With LDA, we obtain for Hf0.5Zr0.5O2:(Sc,Ta) in the polar Pca2₁ phase, on 6.25% and 6.25% of cation sites respectively (unstressed, one Hf14Zr14Sc2Ta2O64 SQS, uniform polarization inversion, SA-type oxygen displacement across the cation planes, Pbcm structure on the path) (remark: the same calculation in r2SCAN+rVV10 missed its lab check; real films switch at far lower fields) a homogeneous-switching coercive field from the path's steepest slope, forward of 16.5 MV/cm and an intrinsic coercive field from the maximum slope of the switching path, backward of 16.6 MV/cm. With PBEsol, we obtain for vacancy-compensated La-doped Pca2₁ ZrO2 (La on 6.25% of cation sites, vacancies on 1.56% of O sites) with the dopants filling adjacent cation planes normal to b in turn (unclamped Zr30La2O63 supercell, homogeneous polarization inversion that interconverts the polar and nonpolar layers) (remark: the same calculation in r2SCAN+rVV10 missed its lab check; real films switch at far lower fields) a homogeneous-switching coercive field from the path's steepest slope, forward of 9.8 MV/cm and an intrinsic coercive field from the maximum slope of the switching path, backward of 7.6 MV/cm. With r2SCAN, we obtain for polar Pca2₁ HfO2 containing Sr on 3.12% of cation sites together with compensating O-site vacancies on 1.56% of O sites ((111)-oriented film at +2% epitaxial strain, biaxial, one Hf31SrO63 special quasirandom structure, uniform switching through the t-phase) (remark: the same calculation in r2SCAN+rVV10 missed its lab check; the tetragonal structure is no minimum here, so the path may pass by others; real films switch at far lower fields) a homogeneous-switching coercive field from the path's steepest slope, forward of 12.2 MV/cm and an intrinsic coercive field from the maximum slope of the switching path, backward of 7.6 MV/cm. Calculations on polar Pca2₁ ZrO2 containing Y on 6.25% of cation sites together with compensating O-site vacancies on 1.56% of O sites ((111)-oriented film at -1% epitaxial strain, biaxial, one Zr30Y2O63 special quasirandom structure, uniform switching through the t-phase) with PBEsol (remark: the same calculation in r2SCAN+rVV10 missed its lab check; real films switch at far lower fields) yield a homogeneous-switching coercive field from the path's steepest slope, forward of 6.9 MV/cm and an intrinsic coercive field from the maximum slope of the switching path, backward of 5.8 MV/cm.